hexagonal WTaS4 (space group P-6m2) by rev-vdW-DF2 → ΔH_f -1.07 eV/atom
trigonal Y2Sc3InN6 (space group P3m1) by RPBE (remark: doubtful: it includes the strain energy of another functional's geometry) → ΔH_f -1.25 eV/atom